PBE+D3(BJ) run on beta-GaS (P63/mmc), -1.5% uniaxial strain along [1-100] finished: a-axis length = 3.550 Å, c-axis lattice parameter = 15.47 Å, mass per unit volume = 3.967 g/cc, nearest-neighbor distance averaged over all atoms = 2.329 Å, minimum first-shell distance around S = 2.329 Å, longest S–neighbour distance in the first coordination sphere = 2.338 Å; vs observed: unstrained GaS (hexagonal, P63/mmc): a = 3.587, c = 15.492 Å, density 3.75 g/cm³
GGA-PBEsol run on orthorhombic Pd2InAl3 (Fmm2), ε_biax = -2% in the (100) plane finished: a-axis length = 5.530 Å, cell parameter along the b axis = 8.710 Å, c-axis lattice parameter = 8.306 Å, mass per unit volume = 6.784 g/cc, nearest-neighbor distance averaged over all atoms = 2.609 Å, minimum first-shell distance around Pd = 2.576 Å